Calculated properties

HSE06 on r²SCAN+rVV10 geometries gives a free-standing (100) slab of nonpolar orthorhombic (Pbcn) Hf₀.₅Zr₀.₅O₂ with 6 cation layers (4.9 × 5.7 × 5.2 Å cell setting, Hf/Zr ordered in alternate layers, substitutional NH on 1 O site(s) per 30 Å² of each surface) (remark: not checked against measurements; the bare film is only metastable; it may have no barrier to the lower form; sensitive to the arrangement of H; only metastable) an ionisation energy change ΔIE from the bare film (bulk band-edge reference, two-face average) of -1.13 eV.